Calculated properties

Compound  Space group  System  Method  Result
BaPt2Al2  I4/mmm  -  DFT (PBEsol)  ρλ product along [001] 21.57 10⁻¹⁶ Ω m²
BaTa2P2  I4/mmm  -  DFT (PBEsol)  ρλ product along [001] 29.56 10⁻¹⁶ Ω m²
SrAg3Si2  P6/mmm  -  DFT (PBEsol)  ρλ product along [001] 11.36 10⁻¹⁶ Ω m²
Sr4AuGa  P4/mmm  -  r2SCAN meta-GGA  ρλ product along [001] 26.98 10⁻¹⁶ Ω m²
TaHfMo4  P-3m1  on the lattice of TaNbMo4  DFT (PBEsol)  ρλ product along [001] 7.372 10⁻¹⁶ Ω m²
BaPtGa  P4/nmm  -  DFT (PBEsol)  ρλ product along [001] 22.54 10⁻¹⁶ Ω m²
TaNbMo3  R3m  -  r2SCAN meta-GGA  ρλ product along [001] 11.61 10⁻¹⁶ Ω m²
ScNiSn  P63mc  -  r2SCAN meta-GGA  ρλ product along [001] 9.049 10⁻¹⁶ Ω m²
TiPdSi  P63mc  -  r2SCAN meta-GGA  ρλ product along [001] 38.33 10⁻¹⁶ Ω m²
Cd2PtAg  P4/mmm  -  r2SCAN meta-GGA  ρλ product along [001] 16.46 10⁻¹⁶ Ω m²
TiNi3Zn2  P4/mmm  -  r2SCAN meta-GGA  ρλ product along [001] 12.72 10⁻¹⁶ Ω m²
MgYAu2Ga2  P-3m1  -  r2SCAN meta-GGA  ρλ product along [001] 15.06 10⁻¹⁶ Ω m²
Au2In3Sn  P-4m2  -  r2SCAN meta-GGA  ρλ product along [001] 14.65 10⁻¹⁶ Ω m²
SrLaAl2Si2  P-3m1  -  DFT (PBEsol)  ρλ product along [001] 32.58 10⁻¹⁶ Ω m²; polycrystalline Poisson's ratio ν (Hill average) 0.200; longitudinal wave velocity of the polycrystalline aggregate 5.768 km s⁻¹; aggregate shear-wave velocity V_S 3.533 km s⁻¹; Debye temperature from elastic constants 407.4 K
Ag3ZnIn2  P4/mmm  on the lattice of Mg3ZnIn2  DFT (PBEsol)  ρλ product along [001] 10.66 10⁻¹⁶ Ω m²
ZrCuSn  P-6m2  on the lattice of ZrCuGa  DFT (PBEsol)  ρλ product along [001] 24.44 10⁻¹⁶ Ω m²